{"formula": "RuAl(110) (clean surface)", "case": "surface Ru atom (bonded to 6 Al and 4 Ru, and to Cl and Ga of the adsorbate; 0.2 Å above the adsorbate-free surface's top heavy atom) beside reacted GaCl3 (split into ClGa (on Ru) and 2 × Cl (on Al and Ru)), at a coverage of 1.00/nm²", "xc": "r²SCAN ΔSCF on r²SCAN+rVV10 geometries", "remark": "its lab check passed, but had no case like this; its calibration, in a metal, may not carry over; other products may be lower", "core-level Ru 3d5/2 binding energy (from the Fermi level, calibrated to one measured line) [eV]": 278.80}
{"formula": "zincblende SiGe", "sg": "F-43m", "case": "V_Si–P_Si center, an ordered alloy, charge 0, spin 1/2, about C1 symmetry, nucleus: Si with 4 Ge at 2.40 to 2.49 Å, 5.81 Å from the atom with the most spin", "xc": "HSE06 hybrid DFT", "remark": "the ground state is unsure", "net spin on the atom (in its Voronoi cell) [electrons]": 0.040, "net s spin on the atom (in its PAW sphere) [electrons]": 0.004, "net p spin on the atom (in its PAW sphere) [electrons]": 0.015}
{"formula": "Si(111) with a monolayer of H (one on each outermost Si atom)", "case": "etch step (*Si)GeF3 + HF(g) → *SiH + GeF4(g) (HF breaking the last Ge-Si back bond), simulation cell of 1.15 nm²", "xc": "transition-state theory on HSE06-D3(BJ)//r²SCAN+rVV10", "remark": "r2SCAN+rVV10 missed its lab check on barriers; a lower path may exist", "log10 of the rate of crossing the barrier in s⁻¹ (from the gas at 1 Torr, per free site, 25 °C)": -28.6, "log10 of the rate of crossing the barrier in s⁻¹ (from the gas at 1 Torr, per free site, 250 °C)": -15.2, "log10 of the rate of crossing the barrier in s⁻¹ (from the gas at 1 Torr, per free site, 600 °C)": -7.9, "log10 of the rate constant of crossing the barrier in s⁻¹ (from the adsorbed state, 25 °C)": -24.0, "log10 of the rate constant of crossing the barrier in s⁻¹ (from the adsorbed state, 250 °C)": -8.7, "log10 of the rate constant of crossing the barrier in s⁻¹ (from the adsorbed state, 600 °C)": -0.5}
{"formula": "rutile-structured TiO2", "case": "(100) film at +1% biaxial strain, space group Pnnm, the ideal rutile cell's axes", "xc": "DFT-LDA", "remark": "not checked against measurements", "lattice constant a [Å]": 4.491, "lattice constant b [Å]": 4.597, "lattice constant c [Å]": 2.948, "volume per formula unit [Å³]": 30.44}
{"formula": "an isolated pair of neutral Sn and Au atoms", "case": "lowest electronic state found, the interaction energy over the bare nuclei's repulsion", "xc": "scalar-relativistic r²SCAN", "remark": "not checked against measurements", "screening function (0.4 Å apart)": 0.0603, "screening function (0.45 Å apart)": 0.0473, "screening function (0.5 Å apart)": 0.0379, "screening function (0.6 Å apart)": 0.0254, "screening function (0.7 Å apart)": 0.0171, "screening function (0.8 Å apart)": 0.0116}
{"formula": "lone iridium atom on a free-standing one-layer 1T-HfSe2 membrane with two Se vacancies, one in each face and as near each other as possible", "case": "at the transition state for crossing the sheet", "xc": "r²SCAN+rVV10", "remark": "the spin state depends on the k-mesh", "Hirshfeld moment of Ir [μB]": 0.00, "net spin moment [μB]": 1}
{"formula": "gas-phase dissociation GeH2Et2⁺ → GeH2Et + C2H5⁺", "xc": "ωB97M-V//ωB97X-D3(BJ)", "remark": "not checked against measurements", "dissociation energy at 0 K [eV]": 2.22}
{"formula": "clean (100)-oriented TiN surface", "case": "reaction PhSH → SPh* + H* (by S-H scission, on the surface's metal atoms; PhSH = benzenethiol), A = 1.16 nm² per cell", "xc": "optB88-vdW//r²SCAN+rVV10", "remark": "r2SCAN+rVV10 missed its lab check on barriers; a structure isn't fully relaxed", "activation barrier (from the adsorbed state) [eV]": 0.39, "transition-state energy (relative to the separated reactants) [eV]": -0.79}
{"formula": "gaseous CoOI", "case": "name: iodooxocobalt", "xc": "binary-encounter-Bethe (BEB) theory on Hartree-Fock orbitals with an ωB97M-V threshold", "remark": "not checked against measurements; its ionization threshold is unsure; Hartree-Fock's electronic state may differ from DFT's", "total electron-impact ionization cross section at 70 eV [Å²]": 9.15, "total electron-impact ionization cross section at 100 eV [Å²]": 8.78, "total electron-impact ionization cross section at 200 eV [Å²]": 7.04, "total electron-impact ionization cross section at 500 eV [Å²]": 4.31, "total electron-impact ionization cross section at 1000 eV [Å²]": 2.68}
{"formula": "gas-phase reaction Ba(NEtMe)2 → Ba(NEtMe) + NEtMe", "xc": "a collision-limit estimate on CCSD(T)//PBE0-D3(BJ)", "remark": "not checked against measurements", "log10 of an upper bound on the high-pressure rate constant in s⁻¹ (200 °C)": -9.2, "log10 of an upper bound on the high-pressure rate constant in s⁻¹ (300 °C)": -4.2, "log10 of an upper bound on the high-pressure rate constant in s⁻¹ (400 °C)": -0.6}
{"formula": "amorphous WO3 slab with a surface OH density of 4.1 per nm², modeling the native oxide on tungsten", "case": "(benzene)(1,3-cyclohexadiene)ruthenium adsorbed, surface cell area 1.46 nm², p = 10 Pa", "xc": "transition-state theory on r²SCAN+rVV10", "remark": "not checked against measurements; one patch of a glass that a learned potential made", "log10 of the equilibrium fractional coverage by the intact molecule, ignoring reactions (250 °C)": -5.7}
{"formula": "aqueous conversion of [RuF(OH)5]²⁻ (octahedral, triplet) to [RuF(OH)5]²⁻ (octahedral, singlet)", "xc": "r²SCAN-D4/SMD//B3LYP-D4 with no outer waters", "remark": "not checked against measurements; a species may have a lower form", "standard Gibbs energy change at 25 °C [kJ/mol]": 75.5}
{"formula": "AlH adsorbed on Ir(111)", "xc": "rev-vdW-DF2", "net Bader charge on the adsorbate [e]": 1.34, "work function change on adsorption (one adsorbate per 1.03 nm²) [eV]": -0.13, "highest harmonic wavenumber of the adsorbate [cm-1]": 1888}
{"formula": "CsCl-type ScCu", "case": "r²SCAN geometry", "xc": "HSE06 hybrid DFT", "ballistic conductance per area (across the (001) plane) [×10¹⁵ S/m²]": 0.753, "ballistic conductance per area (across the (110) plane) [×10¹⁵ S/m²]": 0.841, "ballistic conductance per area (across the (111) plane) [×10¹⁵ S/m²]": 0.874}
{"formula": "reaction CH2C(CH)C(CH2)CH2* → CH2C(CH2)C(CH)CH* + H* on Ru/Si-terminated CsCl-type RuSi(110)", "xc": "rev-vdW-DF2", "remark": "this method missed its lab check", "activation barrier from the adsorbed reactant [eV]": 0.68}
{"formula": "the aqueous cleavage of the Si-O bond of Si(OPO(OH)2)(OSiH3)2-OSiH3 (a cluster model of SiO2) by HF", "case": "3 further explicit waters, etchant at 1 mol/L, associative path", "xc": "r²SCAN-D4/SMD//B3LYP-D4", "remark": "this method missed its lab check", "Gibbs energy barrier at 25 °C (largest rise from the reactants or any minimum reached first) [kJ/mol]": 30.5, "log10 of the Eyring rate per bond in s⁻¹ (25 °C, 1 mol/L of etchant)": 7.4}